Simulation summary

Within PBE, Li3CuB4C4 (P2/m) is found to have a shortest distance from B to its first shell of neighbours of 1.587 Å and a longest distance from B to its first shell of neighbours of 1.601 Å.

Within r2SCAN, Nb5MoC3B3 (P3m1) (under an applied pressure of 7.5 GPa) (remark: doubtful) is found to have a shortest distance from B to its first shell of neighbours of 2.057 Å.

Within PBE, AlBP2 (Pm) is found to have a shortest distance from B to its first shell of neighbours of 1.964 Å and a longest distance from B to its first shell of neighbours of 2.214 Å.

InGa2BN4 (Cm) was studied in PBEsol, where its shortest distance from B to its first shell of neighbours equals 1.569 Å and its longest distance from B to its first shell of neighbours equals 1.804 Å.